r²SCAN+rVV10 predicts that a free-standing (111) film of 6 cation layers cut from polar orthorhombic (Pca21) Hf0.5Zr0.5O2 (polar axis c, Hf and Zr in alternate planes, with 1 × (OH⁻ added on the positive face and H⁺ added on the negative face), doped with 1 Ge for Hf per 45 Å² cell, dopants in the outermost cation layer at the polarization's negative face) (remark: this method missed its lab check; includes a lasting rearrangement of the host) has an E(Ge at site) − E(Ge at mid-film), negative if favorable of -0.648 eV per Ge.